GGA-PBE predicts that orthorhombic CdZn3 (Pmm2) (under uniaxial strain of +0.8% in the [010] direction) has a longest center-to-vertex distance in the Zn coordination polyhedron of 3.313 Å and an average strain perpendicular to the loading direction of -0.314 %.
GGA-PBE gives orthorhombic MnNiZn2Te4 (Pmm2) (under biaxial strain of -1% in the (001) plane) (remark: doubtful) a longest center-to-vertex distance in the Zn coordination polyhedron of 2.674 Å and a lattice strain perpendicular to the (001) planes of 1.444 %.
GGA-PBEsol predicts that orthorhombic Zn3STe2 (C222) has a longest center-to-vertex distance in the Zn coordination polyhedron of 2.615 Å.
GGA-PBE predicts that orthorhombic zinc germanium dinitride (Pna21) (under biaxial strain of -2.4% in the (001) plane) has a longest center-to-vertex distance in the Zn coordination polyhedron of 2.051 Å and a lattice strain perpendicular to the (001) planes of 1.129 %.
GGA-PBEsol gives monoclinic Cu7Zn (P2/m) (under uniaxial strain of -2% in the [100] direction) a longest center-to-vertex distance in the Zn coordination polyhedron of 2.575 Å and an average strain perpendicular to the loading direction of 0.741 %.
GGA-PBEsol predicts that orthorhombic Ba2ZnSb2 (Ibam) (under biaxial strain of +1% in the (001) plane) has a longest center-to-vertex distance in the Zn coordination polyhedron of 2.762 Å and a lattice strain perpendicular to the (001) planes of -0.412 %.
r²SCAN predicts that brannerite-type zinc metavanadate (under biaxial strain of -0.8% in the (001) plane) has a longest center-to-vertex distance in the Zn coordination polyhedron of 2.198 Å and a lattice strain perpendicular to the (001) planes of 1.229 %.
GGA-PBE gives triclinic Zn4Sn2SiGeN8 (P1) a longest center-to-vertex distance in the Zn coordination polyhedron of 2.127 Å.
GGA-PBEsol predicts that Ti3Zn (Pmm2) (-1.5% biaxial strain in the (001) plane) has a longest center-to-vertex distance in the Zn coordination polyhedron of 2.889 Å and a lattice strain perpendicular to the (001) planes of 1.399 %.
GGA-PBE gives MgZn3O4 (Pmm2) (+1.6% uniaxial strain along [100]) a longest center-to-vertex distance in the Zn coordination polyhedron of 2.012 Å and an average strain perpendicular to the loading direction of -0.574 %.